Mn2FeSi in F-43m was studied in HSE (remark: not the ground state; doubtful; without LO-TO splitting), where its highest Γ-point phonon frequency equals 264 cm⁻¹.
Ca2PtAuP2 in P-6m2 (+3% (001) biaxial strain) was studied in HSE, where its lowest optical phonon frequency at Γ (imaginary shown as negative) equals 45.62 cm⁻¹.
CrNiSe2 in P-31m was studied in DFT-LDA (remark: not the ground state), where its net magnetic moment μ equals 0.5 μB per atom.
TiSi3C4 in Amm2 was studied in PET-OMAD-S (machine-learned potential) (remark: without LO-TO splitting), where its highest Γ-point phonon frequency equals 802 cm⁻¹.